We ran PBE on Ni2AlIn5 (P2/m) and found that its calculated bandgap is 0.00 eV.
We ran SevenNet-l3i5 (machine-learned potential) on CrNi3 (P-6m2, #187) and found that its bulk modulus is 252 GPa.
When the (11-20) surface of In2GaAl2As5 (R3m) (4.1 Å film) is calculated with r2SCAN+rVV10, the ionization potential (IP) is 5.62 eV.
When the (11-20) surface of Na3Li3Sb2 (P3m1) (12.7 Å film) is calculated with HSE06@PBE, the ionization potential (IP) is 4.00 eV.